First-principles data

## the reaction Ru(C6H6)(tmm)(g) + 10/3 HCHO(g) → Ru(s) + 5 C2H2(g) + 10/3 CO(g) + 13/3 H2(g), tmm: trimethylenemethane
r2SCAN+rVV10//rev-vdW-DF2 results
remark: this method missed its lab check, putting depositions too far uphill
reaction energy (electronic): 12.46 eV
Gibbs free energy change at 200 °C for gaseous reactants and products each at 1 bar: 5.34 eV
Gibbs free energy change at 300 °C for gaseous reactants and products each at 1 bar: 4.11 eV
Gibbs free energy change at 400 °C for gaseous reactants and products each at 1 bar: 2.86 eV

## the reaction Mo(CH2CHCH2)4(g) + NH3(g) → Mo(s) + 11/3 CH3CHCH2(g) + HCN(g)
optB88-vdW//rev-vdW-DF2 results
remark: this method missed its lab check, putting depositions too far uphill
reaction energy (electronic): 0.13 eV
Gibbs free energy change at 200 °C for gaseous reactants and products each at 1 bar: -2.75 eV
Gibbs free energy change at 300 °C for gaseous reactants and products each at 1 bar: -3.31 eV
Gibbs free energy change at 400 °C for gaseous reactants and products each at 1 bar: -3.85 eV

## the reaction 1/2 [RhCl(CO)2]2(g) → Rh(s) + 1/2 Cl2(g) + 2 CO(g)
r2SCAN+rVV10//rev-vdW-DF2 results
remark: this method missed its lab check, putting depositions too far uphill
reaction energy (electronic): 2.71 eV
Gibbs free energy change at 200 °C for gaseous reactants and products each at 1 bar: 1.27 eV
Gibbs free energy change at 300 °C for gaseous reactants and products each at 1 bar: 0.99 eV
Gibbs free energy change at 400 °C for gaseous reactants and products each at 1 bar: 0.72 eV

## the reaction Mo(PF3)6(g) + 4 SiH3Cl(g) → MoSi2(s) + 6 PF3(g) + 2 SiCl2(g) + 6 H2(g)
r2SCAN+rVV10//rev-vdW-DF2 results
remark: this method missed its lab check, putting depositions too far uphill
reaction energy (electronic): 5.86 eV
Gibbs free energy change at 200 °C for gaseous reactants and products each at 1 bar: -0.93 eV
Gibbs free energy change at 300 °C for gaseous reactants and products each at 1 bar: -2.19 eV
Gibbs free energy change at 400 °C for gaseous reactants and products each at 1 bar: -3.45 eV